DFT results

* inward migration of boron at the Si/Ti-terminated (0001) surface of Ti5Si3, 2.1 × 10¹⁴ B atoms/cm², migration from the most favorable site no deeper than 2.15 Å to the most favorable one 2.15–4.3 Å deep: r2SCAN+rVV10 + harmonic transition-state theory on rescaled rev-vdW-DF2 geometries and vibrations (remark: not checked against measurements; the slab may have a lower magnetic state) log10 of the rate constant in s⁻¹ (200 °C) -25.6, log10 of the rate constant in s⁻¹ (300 °C) -18.8, log10 of the rate constant in s⁻¹ (400 °C) -14.1